Calculated properties

## Se-substituted two-Si-backed N dangling bond in the interface region of Si3N4 on polar Al0.25Ga0.75N surfaces, 1.8 Å into the amorphous Si3N4 from interface 2, the N face, (000-1), of Al0.25Ga0.75N against Si3N4
HSE results
remark: one site in one model; the glass itself may hold the carrier; this method missed its lab check
E(+2/+1) − E_V, with E_V of Al0.25Ga0.75N: 0.67 eV

## alpha-quartz SiO2 in P3221, Hg on Si's site, charge +1, spin 3/2, about C1 symmetry, nucleus: O with 1 Si at 1.67 Å, with the most spin, mean of 2 alike
r²SCAN on HSE06 geometries results
remark: a lower, rearranged state exists; the ground state is unsure
¹⁷O quadrupole coupling constant: -14.3 MHz
N↑ − N↓ in the atom's Voronoi cell: 0.864 electrons

## trinickel silicide (Ni3Si) in Pm-3m, interstitial I diffusion, at rest I takes a site of Si and pushes that atom out, under 1 bar each of HI and H2, as if the solution stayed dilute and no compound formed
RPBE + harmonic transition-state theory on rescaled r²SCAN geometries and vibrations results
remark: not checked against measurements; the lowest interstitial has a host atom off its site, which may take a high barrier to reach; the whole cell distorts with the interstitial, so it may depend much on the cell's size; the small cell strains the interstitial, raising its energy; the small cell strains the saddle, raising its energy; one saddle of the network is mostly a move of host atoms, with an assumed prefactor; a lower path may have been missed; reaching this path from the most stable site may cost more
log10 P (permeability in atoms/m/s, T = 100 °C): -105.6
log10 P (permeability in atoms/m/s, T = 400 °C): -51.0
log10 P (permeability in atoms/m/s, T = 800 °C): -25.6

## SiMe3(NMe2) adsorbed on a free monolayer of MoSe2, coverage 0.66 per nm², intact
r²SCAN+rVV10 results
energy cost of deforming the surface to its adsorbed geometry: 0.00 eV
adsorbate distortion energy: 0.01 eV
interaction term of the adsorption energy, with adsorbate and surface in their deformed geometries: -0.55 eV
ΔE_c,nl on adsorption (nonlocal dispersion term): -0.41 eV

## germanium (Ge) in Fd-3m, periodically ordered alloy containing 1 O_Ge per 16 Ge lattice sites, neutral Ge15O cell of symmetry Imm2, in shear on (111) along [11-2], other stresses relaxed
r²SCAN results
remark: the cell distorts with no load, and only one orientation of that was followed
ε_⊥ (normal to the slip plane) at shear strain γ = 1.4%: 0.0 %
ε_⊥ (normal to the slip plane) at shear strain γ = 3.5%: 0.0 %
ε_⊥ (normal to the slip plane) at shear strain γ = 7%: 0.1 %
ε_⊥ (normal to the slip plane) at shear strain γ = 10.5%: 0.2 %
ε_⊥ (normal to the slip plane) at shear strain γ = 14%: 0.3 %
ε_⊥ (normal to the slip plane) at shear strain γ = 17.5%: 0.4 %

## amorphous In-Ga-Zn-O (In:Ga:Zn = 2:1:3), O atom (bonded to 4 Zn; to 1 In and 3 Zn without the defect; 2.17 Å from the defect) at an O vacancy (charge +2; the missing O was bonded to 1 In and 3 Zn; nearest metals Zn at 1.9 Å, Zn at 2.1 Å, In at 2.5 Å, Zn at 2.6 Å and Zn at 3.1 Å)
LAK on r²SCAN geometries results
remark: such values missed their lab check; a learned potential made the glass
¹⁷O QCC (C_Q): 3.02 MHz

## thermal ALD of Cu on Cu(111) from [Cu(iPr-amd)]2, then HI, then H2, doses: 10 Pa for 2 s then 100 Pa for 10 s then 100 Pa for 10 s, with 5 s purges, iPr-amd: N,N'-diisopropylacetamidinate
a mean-field microkinetic model on optB88-vdW//rev-vdW-DF2 (worse than guessing on published processes) results
remark: this model missed its lab check; the precursor already loosens a ligand as it lands; the model has no sink for the precursor's carbon, so any that stays limits growth; unlimited, CVD-like growth from an endless supply of gas, with solid C favoured
net Cu GPC at 400 °C: 55000 atoms/nm²

## excess Nb atom in non-crystalline Ti38B25N37, relaxed from the largest voids, mean over sites
PBEsol on r²SCAN geometries results
remark: not checked against measurements; a learned potential made the glass; the glass settled further at some sites
incorporation energy with respect to bulk Nb: -0.92 eV

## isolated slab with 6 metal-atom layers built from bulk ferroelectric Pca21 HfO2 in the (010) orientation, polar axis c, with 1 HF taken up on each face per 26 Å² cell
r²SCAN+rVV10 results
remark: not checked against measurements; the bare film is only metastable
ΔE_ads per HF vs. the bare slab (exothermic if negative): -2.598 eV

## zircon (ZrSiO4), Al-P pair (Al_{Si}–P_{Si}), charge +1, spin 1/2, about Cs symmetry, nucleus: Zr with 8 O at 2.12 to 2.34 Å, 2.34 Å from the atom with the most spin
DD-PBE0 on HSE06 geometries results
remark: the isotropic part is numerically unsure by about 3 MHz; the isotropic part lacks core polarization
⁹¹Zr isotropic hyperfine coupling constant: 6.52 MHz

## Si in Fd-3m, interstitial Ge at the perfect 60° dislocation, Burgers vector 1/2⟨110⟩, line along ⟨110⟩, glide plane (111), core structure: glide set, with a 5/7 ring and its core atoms paired along the line, one defect per 15.4 Å of line
r²SCAN results
distance between germanium and its closest atom in the bulk, charge +2: 2.49 angstrom
Löwdin atomic charge on Ge in the bulk (q = +2): 0.24 e

## adlayer of atomic Al on Al/Cu-terminated η2-CuAl(001) (axes b < c < a), 1.23 nm² cell
rev-vdW-DF2 results
remark: the surface itself rearranges
work function of the adsorbate-covered surface at 16.2 per nm²: 4.21 eV
adsorbate Bader charge, averaged over the adlayer, at 16.2 adsorbates/nm²: 0.15 e

## molybdenum hemicarbide (Mo2C) in Pbcn, vacancy-mediated migration of Mn, on Mo's site, paired with a vacancy of Mo, axes a < c < b, rich limits set by the pure elements or spontaneous vacancies, ignoring other compounds
optB86b-vdW on r²SCAN geometries results
remark: the same calculation in r2SCAN missed its lab check; a lower path may be missing; diffusion in real samples may be far faster
Mo-rich activation energy for diffusion via equilibrium vacancies: 5.24 eV
C-rich activation energy for diffusion via equilibrium vacancies: 4.96 eV

## beta-carborundum, Ag substituting for Si, 3C polytype, charge -1, spin 1, about C3v symmetry, nucleus: Ag with 4 C at 2.12 to 2.15 Å, part of the defect, 2.15 Å from the atom with the most spin
PBEsol on HSE06 geometries results
N↑ − N↓ in the atom's Voronoi cell: 0.318 electrons

## HfZrO4 in Pc, Y on Zr's site next to Y on Zr's site, polar orthorhombic phase, Hf and Zr in alternate (001) planes, charge -1, spin 1/2, about C1 symmetry, nucleus: O with 2 Hf at 2.10 to 2.17 Å, 1 O at 2.38 Å and 1 Y at 2.40 Å, with the most spin
HSE results
remark: this charge is never the stable one
isotropic hyperfine parameter a for ¹⁷O: -50.0 MHz
axial component of the ¹⁷O hyperfine tensor, (A∥ − A_iso)/2: -106 MHz
¹⁷O quadrupole coupling constant: -11.8 MHz
η: 0.11
N↑ − N↓ in the atom's Voronoi cell: 0.686 electrons
PAW-sphere s spin population of the atom: 0.011 electrons

## sublimation 1/2 Fe2(C9H20N3)2(hmds)2(s) → FeC15H38N4Si2(g) (C9H20N3 has SMILES CCN(CC)C(=[N-])N(CC)CC), molecular crystal, space group P-1, 2 formula units per primitive cell
PBE0-D4//rev-vdW-DF2 results
remark: the same calculation in rev-vdW-DF2 missed its lab check on differences between like compounds; the crystal's bond lengths may be wrong, to judge by measurements
static sublimation energy without vibrational contributions: 216.8 kJ/mol
sublimation enthalpy at 298 K from the static energy with a −2RT correction: 211.8 kJ/mol

## tantalum heminitride (Ta2N) in P-3m1, freestanding 1.24 nm thick membrane with (10-10) surface orientation, made, 14 atomic layers, both faces Ta-terminated and cut 0.89 Å above the next Ta layer, 300 K, current along [1-210]
PBEsol on rescaled r²SCAN geometries results
remark: not checked against measurements; functionals differ widely on its moments
width-normalised ballistic conductance for a chemical potential shift of -0.2 eV: 9.69 G₀/nm
width-normalised ballistic conductance for a chemical potential shift of -0.1 eV: 9.62 G₀/nm
width-normalised ballistic conductance for a chemical potential shift of +0.1 eV: 9.60 G₀/nm
width-normalised ballistic conductance for a chemical potential shift of +0.2 eV: 9.54 G₀/nm

## Al2SbAs in P-4m2, Hf substituting for Al, an ordered alloy
DD-RSH-CAM results
remark: this method missed its lab check on levels
E_ZPL (hole capture, initial charge 0): 1.18 eV
lattice reorganization energy λ (h⁺ capture, initial q = 0): 0.15 eV
average phonon energy ⟨ħω⟩ for hole trapping at a defect of charge 0: 27 meV
lower bound on the Huang–Rhys factor S for hole capture in charge state 0: 5.6
classical barrier height E_b for nonradiative h⁺ capture at q = 0: 1.74 eV
free-to-bound emission peak (radiative hole capture, initial q = 0): 1.03 eV

## amorphous In-Ga-Zn-O (In:Ga:Zn = 10:1:1), In atom (bonded to 4 O and 1 H; to 4 O without the defect; 2.24 Å from the defect) at an O vacancy holding one H (charge -1; as H on metal; the missing O was bonded to 3 In; nearest metals In at 1.8 Å, In at 2.2 Å, In at 2.2 Å, In at 2.9 Å and In at 3.6 Å)
HSE06 on r²SCAN geometries results
remark: such values missed their lab check, which had only other elements; a learned potential made the glass; it may ionize in a larger cell; metals trap two of the electrons, and in HSE06 such forms are almost never as stable as charge +1
¹¹⁵In NQCC (C_Q): 244 MHz

## Cl + W(CH3)6 → HCl + W(CH2)(CH3)5 (abstraction, gas phase)
PBE0-D3(BJ)//ωB97X-D3(BJ) results
remark: the same calculation in ωB97M-V missed its lab check on transition metals' reaction enthalpies; a species has a lower, rearranged form
298 K reaction enthalpy: -31.8 kJ/mol

## amorphous In-Ga-Zn oxide (In:Ga:Zn = 2:3:1), O atom (bonded to 1 In and 3 Ga at 1.87 to 2.29 Å), defect-free, quenched sample 4
LAK on r²SCAN geometries results
remark: such values missed their lab check; a learned potential made the glass
¹⁷O QCC (C_Q): 2.02 MHz

## polar orthorhombic (Pca21) Hf0.5Zr0.5O2 with Sc on 12.5% of the cation sites and compensating vacancies on 3.12% of the O sites, (001) film at -2% biaxial strain, one quasi-random Hf14Zr14Sc4O62 cell, uniform polarization reversal through the tetragonal structure
GGA-PBEsol results
remark: not checked against measurements; the polar phase is strongly distorted
ferroelectric switching barrier: 21.3 meV per formula unit
energy of the switched state relative to the initial state, with the dopant sites unchanged: 10.5 meV per formula unit
switched charge density along c divided by two (P_s): 44.4 μC/cm2

## the reaction SiH3N(CH3)2* → SiH2N(CH3)2* + H* on Ru/Si-terminated CsCl-type RuSi(110) precovered with 14.4 Si per nm², 0.97 nm² cell
rev-vdW-DF2 results
remark: this method missed its lab check on clean surfaces' barriers; the surface itself rearranges; it binds differently on the clean surface
transition-state destabilisation relative to the clean surface, both energies referenced to the gas (positive = less stable): 2.13 eV

## Ge–Ge bond-breaking reaction between water and GeH(GeH3)(OH)-GeH3 (a cluster representing germanium) under aqueous conditions with H3PO4 as the assisting species, 3 further explicit waters, etchant at 1 mol/L, direct path with no adduct
ωB97M-V/C-PCM//B3LYP-D4 results
remark: this method missed its lab check; ωB97M-V's barriers for Ge and SiGe are far above those from measured etch rates
effective activation Gibbs energy at 25 °C (maximum rise above the lowest preceding minimum, reactants included): 165.6 kJ/mol
log10 of the pseudo-first-order Eyring rate constant per bond in s⁻¹ at 25 °C and 1 mol/L etchant: -16.2